DFT results

According to HSE06 ΔSCF on r2SCAN+rVV10 geometries, a C atom (bonded to 3 H and B; one of 2 alike) of intact adsorbed BMe3 on hydroxylated (1̄11) surface of monoclinic HfO₂ with 2.3 terminal and 2.3 bridging OH groups per nm² (at a coverage of 0.76/nm²) (remark: not checked against measurements) has a core-level C 1s binding-energy shift (relative to C bonded to 3 H and B in gaseous BMe3) of -1.97 eV.
According to HSE06 ΔSCF on r2SCAN+rVV10 geometries, a C atom (in a molecule with no bond to the surface; bonded to 2 H, N and C; one of 8 alike) of intact adsorbed Hf(NEt2)4 on α-cristobalite SiO₂(101) surface with 2.4 OSi(CH3)3 and 2.4 OH groups per nm² (at a coverage of 0.61/nm²) (remark: not checked against measurements; one of several forms of this termination) has a core-level C 1s binding-energy shift (relative to C bonded to 2 H, N and C in gaseous Hf(NEt2)4, a mean over 8 such atoms) of -0.67 eV.